Simulation summary

TASK on r2SCAN geometries gives Zn2SnO4 (P4122) with H on 6.25% of the O sites (3.1×10²¹ cm⁻³) (periodic array of neutral dopants, site beside 3 Zn and 1 Sn, at the undoped r2SCAN lattice, site symmetry 1, no spin-orbit coupling) (remark: not checked against measurements) a computed bandgap of the undoped material of 2.893 eV.

LAK on r2SCAN geometries predicts that BAs (F-43m) with Cd on 3.12% of the B sites (1.1×10²¹ cm⁻³) (periodic array of neutral dopants, at the undoped r2SCAN lattice, no spin-orbit coupling) (remark: not checked against measurements) has a computed bandgap of the undoped material of 1.714 eV.

TASK on r2SCAN geometries gives GaAs:Sn (F-43m, N_Sn = 3.4×10²⁰ cm⁻³, 1.56% of As sites) (periodically repeated neutral dopants, lattice constants fixed at the undoped r2SCAN values, no SOC) (remark: not checked against measurements) a computed bandgap of the undoped material of 1.543 eV.

HSE06 on r2SCAN geometries gives InGaZnO4 (R3m) with Mn on 11.1% of the Zn sites (1.4×10²¹ cm⁻³) (crystal with Ga and Zn in separate layers, periodic array of neutral dopants, at the undoped r2SCAN lattice, no spin-orbit coupling) (remark: not checked against measurements) a computed bandgap of the undoped material of 2.995 eV and an energy separation of filled and empty bands in the doped crystal at the calculated k-points of 1.546 eV.

LAK on r2SCAN geometries gives Al_Cd-doped wurtzite CdSe (P63mc, 6.25% of Cd sites, 1.1×10²¹ cm⁻³) (periodically repeated neutral impurity, at the pure host's r2SCAN+rVV10 lattice constants, SOC not included) (remark: not checked against measurements) a computed bandgap of the undoped material of 1.469 eV.

TASK on r2SCAN geometries gives MgZnO2:Si (space group Pmc2₁) with Si substituting 12.5% of Mg, [Si_Mg] = 2.6×10²¹ cm⁻³ (ordered alloy, neutral dopants in a periodic supercell, undoped r2SCAN lattice parameters, without SOC) (remark: not checked against measurements) a computed bandgap of the undoped material of 3.776 eV.

LAK on r2SCAN geometries gives MgZnO2 (Pmc21) with H on 1.56% of the O sites (6.6×10²⁰ cm⁻³) (ordered alloy, periodic array of neutral dopants, site beside 2 Mg and 2 Zn, at the undoped r2SCAN lattice, site symmetry m, no spin-orbit coupling) (remark: not checked against measurements) a computed bandgap of the undoped material of 2.854 eV.

LAK on r2SCAN geometries predicts that Zn-doped AlAs (F-43m, 6.25% of Al sites substituted, 1.4×10²¹ cm⁻³) (periodically repeated neutral dopants, lattice constants fixed at the undoped r2SCAN values, no SOC) (remark: not checked against measurements) has a computed bandgap of the undoped material of 2.167 eV.

TASK on r2SCAN geometries gives tungsten-doped Zn2SnO4 (P4122) with W substituting on 3.12% of Zn sites (7.7×10²⁰ cm⁻³) (periodic neutral impurity centers of point group 2, first coordination shell of 6 O, pristine r2SCAN lattice vectors, non-SOC calculation) (remark: not checked against measurements) a computed bandgap of the undoped material of 2.894 eV.

TASK on r2SCAN geometries gives SiC (polytype 3C, space group F-43m, dopant Mg, C-site dopant occupancy 6.25%, concentration 3.0×10²¹ cm⁻³) (neutral dopants in a periodic supercell, lattice constants fixed at the undoped r2SCAN values, 3m site symmetry, without SOC) (remark: not checked against measurements) a computed bandgap of the undoped material of 1.990 eV.

LAK on r2SCAN geometries predicts that GaP:O (F-43m, N_O = 7.7×10²⁰ cm⁻³, 3.12% of P sites) (periodically repeated neutral dopants, lattice constants fixed at the undoped r2SCAN values, no SOC) (remark: not checked against measurements) has a computed bandgap of the undoped material of 2.245 eV.

DFT-r2SCAN gives ZnO (P63mc) with Mn on 6.25% of the Zn sites (2.6×10²¹ cm⁻³) (periodic array of neutral dopants, at the undoped r2SCAN lattice, no spin-orbit coupling) (remark: not checked against measurements) a computed bandgap of the undoped material of 1.232 eV and an energy separation of filled and empty bands in the doped crystal at the calculated k-points of 0.130 eV.